First-principles data

Formula & Symmetry & System & Theory & Remark & Result \\
\hline
4H-SiC & P63mc & B on Si's site next to Mg on Si's site, 4H polytype, charge +1, spin 1, on the quasi-cubic site of Si and the quasi-cubic site of Si, about C1 symmetry, nucleus: C with 3 Si at 1.85 to 1.87 Å and 1 Mg at 2.15 Å, with the most spin & r²SCAN on HSE06 geometries & in a test radical the isotropic part was over 25% off the all-electron value & ¹³C Fermi contact term a 33.8 MHz; ¹³C anisotropic hyperfine parameter b (A∥ = a + 2b) 21.6 MHz \\
cubic C (carbon) & Fd-3m & Sb_C, charge 0, spin 1/2, about C3v symmetry, nucleus: C with 4 C at 1.53 to 1.57 Å, 2.97 Å from the atom with the most spin, mean of 3 alike & DD-PBE0 on HSE06 geometries & the cell is far too small for this state & ¹³C Fermi contact term a 39.1 MHz; ¹³C anisotropic hyperfine parameter b (A∥ = a + 2b) 0.88 MHz; integrated spin magnetization in the atom's Voronoi volume 0.013 electrons \\